DFT results

* amorphous HfO2 with 6.7×10¹⁴ OH/cm², reaction O-H* + HfCpCl3 → O-HfCl3* + CpH (HfCpCl3 = trichloro(cyclopentadienyl)hafnium) at a full inhibitor layer of acetylacetone (enol) (bound by Hacac + OH* → C5H7O2* + H2O; 3.3 per nm²), 1.19 nm² cell, gas at 10 Pa: transition-state theory on HSE06-D3(BJ)//r2SCAN+rVV10 (remark: not checked against measurements; a surface atom is drawn up, over an unknown barrier; an unconfirmed saddle; one patch of a glass that a learned potential made; with estimated vibrations) log10 of the net rate per site in s⁻¹, ignoring competing reactions (150 °C) -22.1, log10 of the net rate per site in s⁻¹, ignoring competing reactions (250 °C) -18.3, log10 of the net rate per site in s⁻¹, ignoring competing reactions (350 °C) -15.7